First-principles data

Compound & System & Method & Remark & Result \\
\hline
clean W(110) surface & reaction Hf(NMe2)4 → C8H23HfN4* + H* (by C-H scission; Hf(NMe2)4 = tetrakis(dimethylamido)hafnium) at a full inhibitor layer of C6H6 (bound by C6H6 → C6H5* + ½ H2; 2.7 per nm²), less one molecule per cell,, A = 1.48 nm², P = 10 Pa & transition-state theory on r²SCAN+rVV10 & not checked against measurements; assumes that the H is carried off; with estimated vibrations & log10 of the net rate per site in s⁻¹ at 150 °C, ignoring competing reactions 2.8; log10 of the net rate per site in s⁻¹ at 250 °C, ignoring competing reactions 1.0; log10 of the net rate per site in s⁻¹ at 350 °C, ignoring competing reactions -0.2 \\
NH$_{2}$/NH-terminated amorphous Si$_{3}$N$_{4}$ (4.3 NH$_{2}$/nm², 4.3 NH/nm²) & reaction N-H* + Mo(NMe2)4 → N-Mo(NMe2)3* + HNMe2 (Mo(NMe2)4 = tetrakis(dimethylamido)molybdenum) at a full inhibitor layer of acetic acid (bound by AcOH + NH2* → C2H3O2* + NH3; 4.3 per nm²), less one molecule per cell,, A = 1.16 nm², P = 10 Pa & transition-state theory on rev-vdW-DF2//r²SCAN+rVV10 & not checked against measurements; its edge-sharing tetrahedra may be unusually reactive; its electronic state is in doubt; one patch of a glass that a learned potential made; the slab has a lower form; with estimated vibrations & log10 of the net rate per site in s⁻¹ at 150 °C, ignoring competing reactions -18.2; log10 of the net rate per site in s⁻¹ at 250 °C, ignoring competing reactions -15.7; log10 of the net rate per site in s⁻¹ at 350 °C, ignoring competing reactions -14.0 \\
clean Pt(111) surface & reaction Ru(dmbd)(CO)3 → Ru(CO)3* + dmbd* (Ru(dmbd)(CO)3 = tricarbonyl(2,3-dimethylbutadiene)ruthenium), A = 1.07 nm², P = 10 Pa & transition-state theory on optB88-vdW//r²SCAN+rVV10 & r2SCAN+rVV10 missed its lab check on sticking probabilities; its electronic state is in doubt; no saddle was found; the adsorbed molecule has a nearly broken bond; the product can fall back, so it assumes a further step that takes 1 s; with estimated vibrations & log10 of the net rate per site in s⁻¹ at 150 °C, ignoring competing reactions -9.5; log10 of the net rate per site in s⁻¹ at 250 °C, ignoring competing reactions -7.7; log10 of the net rate per site in s⁻¹ at 350 °C, ignoring competing reactions -6.4; log10 of the net rate per site in s⁻¹ at 450 °C, ignoring competing reactions -5.6 \\
a-Al$_{2}$O$_{3}$ with an OH site density of 7.2 sites/nm² & reaction [C4H12NSi]* + Mo(CO)6 → [C4H12NSi]Mo(CO)5* + CO at a full inhibitor layer of bis(dimethylamino)dimethylsilane (bound by SiMe2(NMe2)2 + H* → SiC4H12N* + C2H7N; 1.8 per nm²), A = 1.11 nm², P = 10 Pa & transition-state theory on HSE06-D3(BJ)//r²SCAN+rVV10 & not checked against measurements; an unconfirmed saddle; one patch of a glass that a learned potential made; the slab has a lower form; with estimated vibrations & log10 of the net rate per site in s⁻¹ at 150 °C, ignoring competing reactions -18.0; log10 of the net rate per site in s⁻¹ at 250 °C, ignoring competing reactions -14.7; log10 of the net rate per site in s⁻¹ at 350 °C, ignoring competing reactions -12.5 \\
bare TiN(100) & reaction phenol → C6H5O* + H* (by C-H scission, on the surface's metal atoms), 1.16 nm² cell, gas at 10 Pa & transition-state theory on optB88-vdW//r²SCAN+rVV10 & r2SCAN+rVV10 missed its lab check on sticking probabilities; assumes that the H is carried off; with estimated vibrations & log10 of the net rate per site in s⁻¹ at 150 °C, ignoring competing reactions -5.6; log10 of the net rate per site in s⁻¹ at 250 °C, ignoring competing reactions -4.6; log10 of the net rate per site in s⁻¹ at 350 °C, ignoring competing reactions -4.0; log10 of the net rate per site in s⁻¹ at 450 °C, ignoring competing reactions -3.5 \\
a-SiO$_{2}$ with an OH site density of 4.1 sites/nm² & reaction O-H* + AlEt3 → O-AlEt2* + C2H6 (AlEt3 = triethylaluminium) at a full inhibitor layer of (dimethylamino)trimethylsilane (bound by SiMe3(NMe2) + H* → SiC3H9* + C2H7N; 2.8 per nm²), less one molecule per cell,, A = 1.45 nm², P = 10 Pa & transition-state theory on r²SCAN+rVV10 & not checked against measurements; one patch of a glass that a learned potential made; the slab has a lower form; with estimated vibrations & log10 of the net rate per site in s⁻¹ at 150 °C, ignoring competing reactions 2.7; log10 of the net rate per site in s⁻¹ at 250 °C, ignoring competing reactions 1.7; log10 of the net rate per site in s⁻¹ at 350 °C, ignoring competing reactions 1.1 \\
a-Ta$_{2}$O$_{5}$ with an OH site density of 4.7 sites/nm² & reaction O-H* + MoCl5 → O-MoCl4* + HCl at a full inhibitor layer of (dimethylamino)trimethylsilane (bound by SiMe3(NMe2) + H* → SiC3H9* + C2H7N; 3.9 per nm²), A = 1.27 nm², P = 10 Pa & transition-state theory on rev-vdW-DF2//r²SCAN+rVV10 & not checked against measurements; a surface atom is drawn up, over an unknown barrier; from a constrained structure, not a true saddle; one patch of a glass that a learned potential made; the final products' energy is unknown; the slab has a lower form; with estimated vibrations & log10 of the net rate per site in s⁻¹ at 250 °C, ignoring competing reactions -37.1; log10 of the net rate per site in s⁻¹ at 400 °C, ignoring competing reactions -29.0; log10 of the net rate per site in s⁻¹ at 550 °C, ignoring competing reactions -23.7 \\
clean Ru(0001) surface & reaction RuO4 → RuO3* + O* at a full inhibitor layer of hexanethiol (bound by HexSH → C6H13S* + ½ H2; 5.7 per nm²), A = 1.57 nm², P = 10 Pa & transition-state theory on rev-vdW-DF2//r²SCAN+rVV10 & not checked against measurements; each molecule is taken to wait as the bound ion; from a constrained structure, not a true saddle; other bonds change too; the adsorbed precursor is ionized, so this holds only at about one per cell; the inhibitors move aside, over an unknown barrier; the top may be a constrained point on the way into the layer; with estimated vibrations & log10 of the net rate per site in s⁻¹ at 150 °C, ignoring competing reactions -5.0; log10 of the net rate per site in s⁻¹ at 250 °C, ignoring competing reactions -3.9; log10 of the net rate per site in s⁻¹ at 350 °C, ignoring competing reactions -3.2 \\
clean Cu(111) surface & reaction CH3O3S* + H2O → MeSO3H + OH* at a full inhibitor layer of methanesulfonic acid (bound by MeSO3H → CH3SO3* + ½ H2; 5.4 per nm²), A = 1.48 nm², P = 10 Pa & transition-state theory on rev-vdW-DF2//r²SCAN+rVV10 & r2SCAN+rVV10 missed its lab check on layers' densities and losses; includes a rearrangement of the surface; other bonds change too; the loss may only thin the layer & log10 of the net rate per site in s⁻¹ at 150 °C, ignoring competing reactions -2.7; log10 of the net rate per site in s⁻¹ at 250 °C, ignoring competing reactions -1.9; log10 of the net rate per site in s⁻¹ at 350 °C, ignoring competing reactions -1.4; log10 of the net rate per site in s⁻¹ at 450 °C, ignoring competing reactions -1.1 \\
amorphous HfO2 with 6.7 OH per nm² & reaction O-H* + HfCp2Me2 → O-Hf(C5H5)Me2* + CpH (HfCp2Me2 = bis(cyclopentadienyl)dimethylhafnium) at a full inhibitor layer of butanethiol (bound by BuSH + OH* → C4H9S* + H2O; 3.3 per nm²), 1.19 nm² cell, gas at 10 Pa & transition-state theory on ωB97M-V//r²SCAN+rVV10 & not checked against measurements; a surface atom is drawn up, over an unknown barrier; an unconfirmed saddle; one patch of a glass that a learned potential made; the separated products may be too high; with estimated vibrations & log10 of the net rate per site in s⁻¹ at 150 °C, ignoring competing reactions -30.7; log10 of the net rate per site in s⁻¹ at 250 °C, ignoring competing reactions -25.3; log10 of the net rate per site in s⁻¹ at 350 °C, ignoring competing reactions -21.7 \\
clean Mo(110) surface & reaction [C5H7O2]* + Ru(EtCp)2 → EtCp* + [C5H7O2]Ru(EtCp)* (Ru(EtCp)2 = bis(ethylcyclopentadienyl)ruthenium) at a full inhibitor layer of acetylacetone (enol) (bound by Hacac → C5H7O2* + ½ H2; 3.3 per nm²), less one molecule per cell,, A = 1.54 nm², P = 10 Pa & transition-state theory on optB88-vdW//r²SCAN+rVV10 & not checked against measurements; from a constrained structure, not a true saddle; the final products' energy is unknown; the reference layer relaxed to a lower form; with estimated vibrations & log10 of the net rate per site in s⁻¹ at 150 °C, ignoring competing reactions -47.8; log10 of the net rate per site in s⁻¹ at 250 °C, ignoring competing reactions -39.0; log10 of the net rate per site in s⁻¹ at 350 °C, ignoring competing reactions -32.9 \\
Si(100)-(2×1):H with one H per dimer atom & reaction GeCl4 → GeCl3* + Cl* (opening one of the surface's Si-Si bonds), A = 1.18 nm², P = 10 Pa & transition-state theory on HSE06-D3(BJ)//r²SCAN+rVV10 & r2SCAN+rVV10 missed its lab check on sticking probabilities; from a constrained structure, not a true saddle; with estimated vibrations & log10 of the net rate per site in s⁻¹ at 150 °C, ignoring competing reactions -13.3; log10 of the net rate per site in s⁻¹ at 250 °C, ignoring competing reactions -10.7; log10 of the net rate per site in s⁻¹ at 350 °C, ignoring competing reactions -8.8; log10 of the net rate per site in s⁻¹ at 450 °C, ignoring competing reactions -7.5 \\
amorphous TiO2 with 4.1 OH per nm² & reaction Ru(tmm)(CO)3 → Ru(tmm)(CO)2* + CO (Ru(tmm)(CO)3 = tricarbonyl(trimethylenemethane)ruthenium) at a full inhibitor layer of bis(dimethylamino)dimethylsilane (bound by SiMe2(NMe2)2 + H* → SiC4H12N* + C2H7N; 2.0 per nm²), less one molecule per cell,, 1.46 nm² cell, gas at 10 Pa & transition-state theory on optB88-vdW//r²SCAN+rVV10 & not checked against measurements; one patch of a glass that a learned potential made; with estimated vibrations & log10 of the net rate per site in s⁻¹ at 150 °C, ignoring competing reactions -9.8; log10 of the net rate per site in s⁻¹ at 250 °C, ignoring competing reactions -8.1; log10 of the net rate per site in s⁻¹ at 350 °C, ignoring competing reactions -6.9 \\